First-principles data

crystal, space group, system, theory, remark, result
the gas-phase ion-pair formation e⁻ + BMe2(NEtMe) → BMe2⁻ + NEtMe⁺ (rearranged) + e⁻, -, -, r2SCAN-D4//ωB97X-D3(BJ), not checked against measurements, thermochemical threshold at 0 K 10.37 eV
B-substituted wurtzite GaN (16.7% cation-site substitution), -, "(0001) film, ε_xx = ε_yy = +3%, single SQS cell (Ga₄₀B₈N₄₈)", r2SCAN, not checked against measurements, cell length a 3.169 Å; c-axis lattice constant 4.959 Å
aqueous-phase [VO₂(H₂PO₄)(H₂O)₃], -, "distorted octahedral, singlet, ligand bound by 1 phosphoryl O, protonated at phosphoryl O ×2; ligand, in any protonation state: phosphate", B3LYP-D4/C-PCM with no outer waters, -, internuclear distance between the most positively charged H and the O bonded to it 0.972 Å; zero-point vibrational energy (ZPVE) 317.1 kJ/mol; CN_V 6
a-InGaZnO (In:Ga:Zn = 1:1:2), -, "H atom (neighbours Zn at 1.81 Å (which has 3 O), In at 1.82 Å (4 O); nearest O at 2.46 and 2.70 Å) at an O vacancy holding one H (charge +1; as H on metal; the missing O was bonded to 3 In and 1 Zn; nearest metals Zn at 1.9 Å, In at 2.2 Å, In at 2.3 Å, In at 2.7 Å and Zn at 3.6 Å)", HSE06 on r2SCAN geometries, "such values missed their lab check, which had only other elements; a learned potential made the glass; includes a lasting rearrangement of the glass; the sign means little, as η is near 1", C_Q(²H) 0.038 MHz; electric field gradient asymmetry parameter 0.95
"Si-O bond breaking by H2O, with assistance from HF, in the water-solvated Si(OH)₂F-OSiH₃ cluster model of SiO₂", -, "associative attack at 1 molar etchant, with 3 more water molecules included explicitly", DLPNO-CCSD(T)/CBS//B3LYP-D4 plus ωB97M-V/SMD solvation, this method missed its lab check, "effective activation Gibbs energy at 25 °C (maximum rise above the lowest preceding minimum, reactants included) 76.5 kJ/mol; log₁₀(k_TST/s⁻¹) per bond (25 °C, [etchant] = 1 M) -0.6"
"tantalum cluster containing 4 atoms, supported on copper(100)", -, "most stable structure located, not reacted with the substrate", r2SCAN+rVV10, this method missed its lab check, "energy gain per atom on clustering of isolated adatoms (positive if clustering is favourable) 1.84 eV; E_detach (one atom to an isolated adatom) 2.77 eV; ΔE per atom relative to bulk metal 1.87 eV; per-atom atomization energy of the supported cluster, to free atoms and the bare surface 6.44 eV; E_2 + E_2 − E_N (adsorbed clusters, N the total number of atoms) 3.04 eV"
ferroelectric o-phase (Pca21) Hf₀.₅Zr₀.₅O₂ (111) layer between two grounded Ru (0001) contacts, -, "6 cation planes thick, ordered alloy, hcp Ru strained to fit the film, abrupt single-domain model, polarization counted from cubic fluorite, with W in place of all the outermost cations and 1 O added for each outermost cation at its top interface, polarized toward the top interface", PBEsol on r2SCAN+rVV10 geometries, the same calculation in HSE06 missed its lab check; the film became distorted at an interface, electron Schottky barrier height with polarization pointing away from the interface 1.52 eV; electron barrier Φ_e at the interface with positive bound polarization charge 1.20 eV; hole SBH at the interface on the tail side of the polarization vector 2.57 eV; Φ_p (P pointing toward the interface) 2.89 eV
(101) face of alpha-cristobalite SiO₂ carrying 4.9 hydroxyls per square nanometre as single silanols, -, "C atom (in C4H10AlO; bonded to 3 H and C; one of 2 alike) of the adsorbed product of the step O-H* + AlMe2(OiPr) → O-AlMe(OiPr)* + CH4, at a coverage of 0.61/nm²", HSE06 ΔSCF on r2SCAN+rVV10 geometries, "its lab check passed, but had no case like this; the product may have lower forms", C 1s XPS binding energy referred to the vacuum level of the surface before adsorption and calibrated to a single measured peak 289.89 eV
low-density amorphous InGaZnO₄ (4.75 g/cm³), -, "Zn atom (bonded to 4 O; 3.66 Å from the defect) at interstitial H (charge -1; as a hydroxyl; nearest metals Ga at 2.5 Å, Zn at 2.7 Å, In at 2.8 Å, In at 3.1 Å and In at 3.1 Å)", r2SCAN, "not checked against measurements; a learned potential made the glass; metals trap two of the electrons, and in HSE06 such forms are almost never as stable as charge +1; includes a lasting rearrangement of the glass; without the cell's charged background, about 0.2 eV higher per unit of positive charge; with the core hole its sign may differ", Zn 1s BE shift (initial state only) vs. mean Zn BE of the defect-free film 0.64 eV; initial-state Zn 1s core-level shift (CLS) from the same atom's binding energy in the pristine structure 0.38 eV
gas-phase reaction ReCp(CO)2(PMe3) → ReCp(CO)2 + PMe3, -, -, CCSD(T)//PBE0-D3(BJ), not checked against measurements, BDE_298 296.1 kJ/mol
"Ga,Sc-codoped polar orthorhombic (Pca2_1) ZrO₂ with Ga on 3.12% and Sc on 3.12% of the cation sites and compensating vacancies on 1.56% of the O sites", -, "σ = 0, Zr₃₀GaScO₆₃ SQS (one configuration), homogeneous P reversal through P4_2/nmc", PBEsol, not checked against measurements, "ΔE_sw (switching barrier) 37.9 meV per formula unit; energy of the polarization-reversed state with respect to the starting state, for a fixed dopant arrangement 29.7 meV per formula unit; P_s along c (ΔP/2) 48.0 μC/cm²"
orthorhombic Ca₂Sn₆Zn₃, Cmcm, "r2SCAN-relaxed structure, c < a < b", r2SCAN + SOC, -, areal ballistic conductance for transport normal to the (001) plane 0.199 ×10¹⁵ S/m²; areal ballistic conductance for transport normal to the (100) plane 0.191 ×10¹⁵ S/m²; areal ballistic conductance for transport normal to the (010) plane 0.123 ×10¹⁵ S/m²; areal ballistic conductance for transport normal to the (110) plane 0.190 ×10¹⁵ S/m²; areal ballistic conductance for transport normal to the (101) plane 0.195 ×10¹⁵ S/m²; areal ballistic conductance for transport normal to the (011) plane 0.196 ×10¹⁵ S/m²
bare RuAl(110), -, "Cl atom (bonded to Si; one of 2 alike) of intact adsorbed Si2Cl6, coverage 1.00 per nm²", PBEsol ΔSCF on r2SCAN+rVV10 geometries, "its lab check passed, but had no case like this; at best metastable, as a reacted form is lower; a charge-transfer final state, so the main line may lie higher", Cl 2p3/2 core-level binding energy relative to E_F (calibrated against one experimental peak) 200.40 eV
a-InGaZnO (In:Ga:Zn = 2:1:2), -, "In atom (neighbours O at 2.00, 2.06, 2.08 and 2.12 Å; nearest metal Ga at 3.15 Å; 2.1 Å from the defect) at an O vacancy (charge +2; the missing O was bonded to 3 In and 1 Zn; nearest metals In at 2.1 Å, Zn at 2.1 Å, In at 2.3 Å, In at 2.7 Å and In at 3.3 Å)", r2SCAN, "such values missed their lab check, which had only other elements; a learned potential made the glass", QCC C_Q for In-115 -295 MHz; electric field gradient asymmetry parameter 0.77
decomposition of adsorbed CHNC to adsorbed HCN and adsorbed atomic carbon on the Mo(111) surface, -, -, harmonic transition-state theory on optB88-vdW//rev-vdW-DF2, the same calculation in rev-vdW-DF2 missed its lab check on barriers, "log10(k_f/s⁻¹) at 200 °C 3.0; log10(k_f/s⁻¹) at 300 °C 4.8; log10(k_f/s⁻¹) at 400 °C 6.0; log10 of the reverse rate coefficient in s⁻¹ per surface site at 300 °C, for unit coverages of the reacting species -0.6"
pseudomorphic Co on bare TaC(100), -, -, rev-vdW-DF2, the same calculation in r2SCAN+rVV10 missed its lab check on wetting, "energy per atom to add ML 1, referenced to strain-free bulk metal (negative if wetting) 1.02 eV; incremental formation energy per atom of layer 2 vs. unstrained bulk metal -0.10 eV; incremental formation energy per atom of layer 3 vs. unstrained bulk metal 0.27 eV; change in surface energy on adding the first monolayer, relative to the bulk metal 1.65 J/m^2; binding energy per atom of the first monolayer relative to free atoms (positive = bound) 4.15 eV"